With PBEsol, we obtain for a foreign Co atom on the (111) crystal face of copper (space group No. 225) (substitutional Co in the Cu edge row of a close-packed step (type B, triangular microfacet), Co–Co spacing 7.6 Å along the step, unreconstructed vicinal (332) with 11.7 Å terraces) (remark: converged only to about 0.04 eV) a work function change relative to the clean surface of 0.05 eV.